- NaCl-type SrTe: diffusion Monte Carlo on cohesion (with LDA's fixed nodes) cohesive energy by diffusion Monte Carlo 4.08 eV per atom [lab value: cohesive energy = 165 kcal/mol]
- cesium strontium bromide (CsSrBr$_{3}$) [No. 62]: diffusion Monte Carlo on cohesion (with LDA's fixed nodes) cohesive energy by diffusion Monte Carlo 3.68 eV per atom
- fluorite-type SrCl$_{2}$ [No. 225]: diffusion Monte Carlo on cohesion (with LDA's fixed nodes) cohesive energy by diffusion Monte Carlo 4.36 eV per atom [lab value: cohesive energy = 4.23 eV per atom (heats of formation)]
- Zr(HPO$_{4}$)F$_{2}$ [No. 2]: diffusion Monte Carlo on cohesion (with LDA's fixed nodes) cohesive energy by diffusion Monte Carlo 5.55 eV per atom
- Y$_{3}$O$_{3}$TeCl [No. 129]: diffusion Monte Carlo on cohesion (with LDA's fixed nodes) cohesive energy by diffusion Monte Carlo 6.47 eV per atom
- Cs9MgI11 [P63]: diffusion Monte Carlo on cohesion (with LDA's fixed nodes) cohesive energy by diffusion Monte Carlo 2.80 eV per atom
- magnesium oxide (MgO): diffusion Monte Carlo on cohesion (with LDA's fixed nodes) cohesive energy by diffusion Monte Carlo 5.14 eV per atom [lab value: cohesive energy = 5.2 eV per atom (from formation heats)]